{"compound": "kesterite Cu₂ZnGeTe₄(001)", "system": "terminated by a half layer of Te over CuGe", "method": "r2SCAN+rVV10", "WF [eV]": 5.64}
{"compound": "Sc₃Sb₂Te(011)", "space_group": "Immm, orthorhombic", "system": "terminated by a half layer of Te over Sc", "method": "r2SCAN+rVV10", "WF [eV]": 3.94}
{"compound": "C14 NdRe₂(101̄1)", "system": "terminated by a half layer of Re over NdRe", "method": "r²SCAN", "WF [eV]": 2.78}
{"compound": "ZrCuGa₂(100)", "space_group": "P4/mmm, tetragonal", "system": "terminated by ZrGa over CuGa", "method": "r²SCAN", "WF [eV]": 3.69}
{"compound": "Zn₂SiO₅(110)", "space_group": "Imm2, orthorhombic", "system": "terminated by a half layer of O over ZnO", "method": "r²SCAN", "WF [eV]": 7.05}
{"compound": "MgAl₇(100)", "space_group": "Fm3̄m, cubic", "system": "terminated by MgAl₃ over 4 Al", "method": "r²SCAN", "WF [eV]": 4.10}
{"compound": "SmSbTe(100)", "space_group": "P4/nmm, tetragonal", "system": "terminated by SmSbTe over SmSbTe", "method": "r2SCAN+rVV10", "WF [eV]": 4.41}